According to vdW-DF, NbCs3O4 in Imm2 (-1.5% biaxial strain in the (001) plane) has an energy relative to the unstrained cell of 1.794 meV/atom and a mean in-plane stress, positive in tension of -0.691 GPa.
According to PET-OMat-S (machine-learned potential), Pb7SSe4Te2 in R-3m (+0.8% uniaxial strain along [11-20]) has an energy relative to the unstrained cell of 0.242 meV/atom and a uniaxial stress, positive in tension of 0.335 GPa.
At the r2SCAN meta-GGA level, marcasite-type rhodium dinitride (+1.6% uniaxial strain along [010], other dimensions held) (remark: doubtful) shows an energy relative to the unstrained cell of 4.212 meV/atom.
At the SevenNet-0 (machine-learned potential) level, VNbN2 in Pmm2 (+1.5% uniaxial strain along [010], other dimensions held) shows an energy relative to the unstrained cell of 3.251 meV/atom and a uniaxial stress, positive in tension of 6.880 GPa.
According to DFT (PBEsol), CuSrO6I in P-31c (-3% biaxial strain in the (0001) plane) has an energy relative to the unstrained cell of 18.29 meV/atom and a mean in-plane stress, positive in tension of -7.180 GPa.
According to CHGNet 0.3.0 (machine-learned potential), Rb2PuO2Cl4 in C2/m (+2.4% biaxial strain in the (001) plane) has an energy relative to the unstrained cell of 1.995 meV/atom and a mean in-plane stress, positive in tension of 0.430 GPa.
At the r2SCAN meta-GGA level, In5C3N in P63mc (-1.5% biaxial strain in the (10-10) plane) shows an energy relative to the unstrained cell of 4.558 meV/atom and a mean in-plane stress, positive in tension of -2.915 GPa.
At the DFT (PBEsol) level, y-YDS (-0.5% biaxial strain in the (010) plane) shows an energy relative to the unstrained cell of 0.432 meV/atom and a mean in-plane stress, positive in tension of -0.858 GPa.
At the PET-OMAD-S (machine-learned potential) level, PdO2F in C2221 (+3% biaxial strain in the (010) plane) shows an energy relative to the unstrained cell of 8.384 meV/atom and a mean in-plane stress, positive in tension of 3.357 GPa.
According to SevenNet-0 (machine-learned potential), Pt3Ta in Pm-3m (-1% biaxial strain in the (110) plane) has an energy relative to the unstrained cell of 2.860 meV/atom and a mean in-plane stress, positive in tension of -2.838 GPa.
According to r2SCAN meta-GGA, GaCdSbS in R3m (+1.5% biaxial strain in the (11-20) plane) has an energy relative to the unstrained cell of 3.899 meV/atom and a mean in-plane stress, positive in tension of 1.648 GPa.
According to r²SCAN+D3(BJ), Sb3S3O2 in I4/mmm (-4.5% biaxial strain in the (001) plane) (remark: doubtful: two programs disagree under rev-vdW-DF2) has an energy relative to the unstrained cell of 59.90 meV/atom.
According to PET-MAD-S 1.6 (machine-learned potential), ordered Ta0.25Nb0.75B in Pm-3m (+0.8% uniaxial strain along [110]) has an energy relative to the unstrained cell of 0.750 meV/atom and a uniaxial stress, positive in tension of 2.405 GPa.
According to DFT (PBEsol), AgCuS in Cmcm (-3% biaxial strain in the (001) plane, other dimensions held) has an energy relative to the unstrained cell of 22.22 meV/atom and a mean in-plane stress, positive in tension of -7.082 GPa.
According to rev-vdW-DF2, zirconium pentatelluride in Cmcm (-1% biaxial strain in the (001) plane) has an energy relative to the unstrained cell of 1.272 meV/atom and a mean in-plane stress, positive in tension of -0.570 GPa.
According to DFT (PBEsol), Hg2Cd2STe3 in P3m1 (+0.5% biaxial strain in the (0001) plane) has an energy relative to the unstrained cell of 0.367 meV/atom and a mean in-plane stress, positive in tension of 0.366 GPa.
At the EAM (force field) level, Co2ZrMg in Fm-3m (+1.5% biaxial strain in the (110) plane) shows an energy relative to the unstrained cell of 4.735 meV/atom and a mean in-plane stress, positive in tension of 2.990 GPa.
According to MACE-MPA-0 (machine-learned potential), IrW in Cmmm (+3% shear strain between [001] and [100]) has an energy relative to the unstrained cell of 7.071 meV/atom and a shear stress of 4.902 GPa.
At the r2SCAN meta-GGA level, CdHg3S2Te2 in R3m (-2% uniaxial strain along [1-100]) shows an energy relative to the unstrained cell of 1.372 meV/atom and a uniaxial stress, positive in tension of -0.731 GPa.
According to PET-OMat-S+D3(BJ) (machine-learned potential), Sr2Ca2AsBiO in I4mm (+3% biaxial strain in the (110) plane) has an energy relative to the unstrained cell of 15.40 meV/atom and a mean in-plane stress, positive in tension of 2.936 GPa.
At the PET-OMat-S (machine-learned potential) level, Pd6Se in R-3m (+2% uniaxial strain along [1-100]) shows an energy relative to the unstrained cell of 0.052 meV/atom and a uniaxial stress, positive in tension of 0.022 GPa.
At the PET-MAD-S 1.6+D3(BJ) (machine-learned potential) level, Ag2ZnSnSTe3 in Cm (+2% biaxial strain in the (001) plane) shows an energy relative to the unstrained cell of 3.231 meV/atom and a mean in-plane stress, positive in tension of 0.844 GPa.
According to PET-MAD-S 1.6 (machine-learned potential), AlCuTi2 in P21/m (-2.4% uniaxial strain along [100]) has an energy relative to the unstrained cell of 1.940 meV/atom and a uniaxial stress, positive in tension of -1.681 GPa.
At the SevenNet-0 (machine-learned potential) level, SrAg4Zn in P-6m2 (+2% biaxial strain in the (0001) plane) shows an energy relative to the unstrained cell of 3.783 meV/atom and a mean in-plane stress, positive in tension of 1.345 GPa.
According to DFT (PBEsol), ordered Ga0.5Al0.5Bi in Pmm2 (+3% biaxial strain in the (001) plane, other dimensions held) (remark: doubtful) has an energy relative to the unstrained cell of 15.60 meV/atom.
According to vdW-DF2, InSiTe3 in P-31m (+0.5% biaxial strain in the (0001) plane) has an energy relative to the unstrained cell of 0.371 meV/atom and a mean in-plane stress, positive in tension of 0.328 GPa.
According to PET-MAD-S 1.6 (machine-learned potential), chalcopyrite-type zinc tin antimonide (+0.8% uniaxial strain along [110]) has an energy relative to the unstrained cell of 0.294 meV/atom and a uniaxial stress, positive in tension of 0.444 GPa.
At the GFN1-xTB (tight binding) level, Pb5HgSe6 in C2/m (-0.75% biaxial strain in the (001) plane) shows an energy relative to the unstrained cell of 0.811 meV/atom and a mean in-plane stress, positive in tension of -0.665 GPa.
At the r2SCAN meta-GGA level, NaCu2VS4 in P-42m (+2.4% uniaxial strain along [110]) shows an energy relative to the unstrained cell of 1.995 meV/atom and a uniaxial stress, positive in tension of 1.163 GPa.
At the DFT (PBEsol) level, Zn2CdMgO4 in R3m (+2% uniaxial strain along [0001], other dimensions held) shows an energy relative to the unstrained cell of 2.894 meV/atom and a uniaxial stress, positive in tension of 4.363 GPa.
According to PET-MAD-S 1.6 (machine-learned potential), Ag2TaHf5 in P-4m2 (+2.4% uniaxial strain along [001], other dimensions held) has an energy relative to the unstrained cell of 8.000 meV/atom and a uniaxial stress, positive in tension of 5.292 GPa.
According to MACE-MPA-0 (machine-learned potential), AgLiC2 in P-6m2 (+3% biaxial strain in the (0001) plane) has an energy relative to the unstrained cell of 11.14 meV/atom and a mean in-plane stress, positive in tension of 3.062 GPa.